DFT results

r²SCAN+D3(BJ)-ATM gives germanium at the oxygen position in B1 burnt lime (1 in 27) a total magnetic moment per cell of 2 Bohr magnetons and a max. atomic spin moment ms of 0.846 Bohr magnetons.
DFT (LDA) predicts that antimony at the tellurium position (site 1 of 3) in MgCdSTe (space group P3m1, no. 156) (1 in 12) (remark: doubtful: the moment doesn't fit the electron count, so bands are partly filled on this k-mesh) has a total magnetic moment per cell of 0.511 Bohr magnetons and a max. atomic spin moment ms of 0.103 Bohr magnetons.
r²SCAN+rVV10 gives P substituting for S (5-fold site) in LaAuS2 (space group Pbcm) (1 in 16) a total magnetic moment per cell of 1 Bohr magnetons and a max. atomic spin moment ms of 0.245 Bohr magnetons.
DFT-PBEsol predicts that a neutral missing silicon atom (site 2 of 6) in SnSi6 (space group C2/m, no. 12) (42-atom cell) (remark: doubtful) has a total magnetic moment per cell of 0.157 Bohr magnetons and a max. atomic spin moment ms of 0.023 Bohr magnetons.
DFT-r2SCAN predicts that zinc at the gallium position in GaAl3P3Sb (space group P3m1, no. 156) (1 in 4) (remark: doubtful: the moment doesn't fit the electron count, so bands are partly filled on this k-mesh) has a total magnetic moment per cell of 0.556 Bohr magnetons and a max. atomic spin moment ms of 0.072 Bohr magnetons.
r²SCAN+rVV10 predicts that a neutral H interstitial in Ta2VO6 (space group P-31m) (27-atom cell) has a total magnetic moment per cell of 8 Bohr magnetons and a max. atomic spin moment ms of 2.565 Bohr magnetons.
DFT-PBEsol predicts that a neutral missing fluorine atom (site 1 of 3) in Ruddlesden-Popper K3Ni2F7 (24-atom cell) (remark: not the ground state) has a total magnetic moment per cell of 7 Bohr magnetons and a max. atomic spin moment ms of 1.619 Bohr magnetons.
DFT-HSE06 gives titanium at the arsenic position in Fr2NaAsBr6 (space group Fm-3m, no. 225) (1 in 4) a total magnetic moment per cell of 1 Bohr magnetons and a max. atomic spin moment ms of 0.906 Bohr magnetons.
HSE12s gives chromium at the titanium position in CaTi2O4 (space group Cmcm, no. 63) (1 in 12) a total magnetic moment per cell of 2 Bohr magnetons and a max. atomic spin moment ms of 2.618 Bohr magnetons.
DFT-HSE06 gives magnesium at the thallium position in GdTlSe2 (space group R-3m, no. 166) (1 in 7) a total magnetic moment per cell of 50 Bohr magnetons and a max. atomic spin moment ms of 6.899 Bohr magnetons.
DFT-r2SCAN gives a neutral missing silicon atom (next to 2 Ge and 2 Si) in GeSi2 (space group P2/m, no. 10) (48-atom cell) (remark: doubtful: the moment doesn't fit the electron count, so bands are partly filled on this k-mesh) a total magnetic moment per cell of 0.667 Bohr magnetons and a max. atomic spin moment ms of 0.231 Bohr magnetons.
mBEEF predicts that gallium at the tin position in cadmium metastannate (space group Pnma, no. 62) (1 in 8) has a total magnetic moment per cell of 0.993 Bohr magnetons and a max. atomic spin moment ms of 0.116 Bohr magnetons.